Simulation summary

* monoclinic Cd₃MgS₂TeSe [Pm, No. 6], lattice parameters set to MgZn₃S₂TeSe values: DFT-LDA directional harmonic mean hole mass ⟨1/m_h*⟩⁻¹ 0.354 m₀
* face-centered cubic Ar: rVV10 (remark: doubtful) directional harmonic mean hole mass ⟨1/m_h*⟩⁻¹ 2.250 m₀
* tetragonal TiCs₂Cl₂Br₄ [I4/mmm, No. 139]: BLYP (remark: doubtful) directional harmonic mean hole mass ⟨1/m_h*⟩⁻¹ 1.234 m₀
* triclinic C₄H₄O₂ [P-1, No. 2], external pressure of 1 GPa: DFT-LDA (remark: doubtful) directional harmonic mean hole mass ⟨1/m_h*⟩⁻¹ 2.832 m₀
* BeZnSeTe [I-4m2]: DFT (r2SCAN) directional harmonic mean hole mass ⟨1/m_h*⟩⁻¹ 0.302 m₀, relative energy E_rel (reference: Pmm2 ordering) 6.511 meV per atom
* tetragonal CdBa₂O₃ [I4/mmm, No. 139]: DFT-LDA directional harmonic mean hole mass ⟨1/m_h*⟩⁻¹ 0.975 m₀
* C9H9ClN2O2 [P-1]: DFT-LDA directional harmonic mean hole mass ⟨1/m_h*⟩⁻¹ 2.627 m₀
* monoclinic ZnAg₂SiSSe₃ [Cm, No. 8], -2.4% equibiaxial strain in (001): DFT (r2SCAN) (remark: doubtful) directional harmonic mean hole mass ⟨1/m_h*⟩⁻¹ 0.585 m₀
* trigonal AlGaScN₃ [P3m1, No. 156]: DFT-LDA directional harmonic mean hole mass ⟨1/m_h*⟩⁻¹ 0.689 m₀
* BaPtP6 [C2/m]: vdW-DF directional harmonic mean hole mass ⟨1/m_h*⟩⁻¹ 0.309 m₀, G_VRH 25.67 GPa, Young's modulus (Voigt–Reuss–Hill average) 65.01 GPa, isotropic Poisson ratio (VRH) 0.267, longitudinal sound velocity v_l (polycrystalline) 4.260 km s⁻¹
* MgHgCdS3 [P3m1], on the lattice of MgHgZnS3: DFT-LDA directional harmonic mean hole mass ⟨1/m_h*⟩⁻¹ 0.288 m₀
* orthorhombic WScN₃ [Pmc2₁, No. 26]: DFT (PBEsol) directional harmonic mean hole mass ⟨1/m_h*⟩⁻¹ 0.814 m₀, G_VRH 69.42 GPa, Young's modulus (Voigt–Reuss–Hill average) 185.4 GPa, optical transition energy (median) 4.515 eV, isotropic Poisson ratio (VRH) 0.335
* Na5H4F [R-3m]: DFT (PBEsol) directional harmonic mean hole mass ⟨1/m_h*⟩⁻¹ 2.103 m₀
* rhombohedral InScMgSiO₆ [R3, No. 146], lattice parameters set to MgAlInSiO₆ values: vdW-DF-cx (remark: doubtful) directional harmonic mean hole mass ⟨1/m_h*⟩⁻¹ 2.923 m₀
* cubic TiZr₃O₈ [P-43m, No. 215], external pressure of 7.5 GPa: DFT (r2SCAN) directional harmonic mean hole mass ⟨1/m_h*⟩⁻¹ 2.305 m₀
* chalcopyrite SnCdP₂, +1% equibiaxial strain in (100): DFT (PBEsol) directional harmonic mean hole mass ⟨1/m_h*⟩⁻¹ 0.084 m₀, strain energy 1.170 meV per atom, mean in-plane normal stress in the tension-positive convention 0.810 GPa
* trigonal AlInN₂ [P3m1, No. 156]: DFT (r2SCAN) directional harmonic mean hole mass ⟨1/m_h*⟩⁻¹ 0.493 m₀
* orthorhombic ZnHgMgTe₃ [Imm2, No. 44]: GLLB-SC directional harmonic mean hole mass ⟨1/m_h*⟩⁻¹ 0.245 m₀
* delafossite AgInO₂, +3.38% shear deformation between [1-100] and [11-20]: SCAN (remark: doubtful) directional harmonic mean hole mass ⟨1/m_h*⟩⁻¹ 0.876 m₀
* orthorhombic Al₈P₇As [Fmm2, No. 42], lattice parameters set to Ga₈P₇As values: DFT (PBEsol) directional harmonic mean hole mass ⟨1/m_h*⟩⁻¹ 0.336 m₀
* monoclinic ZnCd₅S₅Se [Cm, No. 8]: DFT-LDA directional harmonic mean hole mass ⟨1/m_h*⟩⁻¹ 0.280 m₀
* ZnSe [P63mc], on the lattice of ZnS: DFT (PBEsol) directional harmonic mean hole mass ⟨1/m_h*⟩⁻¹ 0.276 m₀; vs experiment: unstrained ZnSe (zincblende, F-43m): hole mass = 0.6 m_e
* tetragonal GaNaS₂ [I-42d, No. 122]: TASK directional harmonic mean hole mass ⟨1/m_h*⟩⁻¹ 0.825 m₀
* Al3GaP4S12Se4 [P1], +1% biaxial strain in the (001) plane: DFT (PBEsol) directional harmonic mean hole mass ⟨1/m_h*⟩⁻¹ 0.798 m₀, strain energy 0.617 meV per atom, mean in-plane normal stress in the tension-positive convention 0.483 GPa